{"compound": "lead cadmium telluride PbCdTe2", "space_group": "P-6m2", "method": "revTPSS", "remark": "doubtful", "density of states within about 0.2 eV of the Fermi level [states/eV per atom]": 0.338}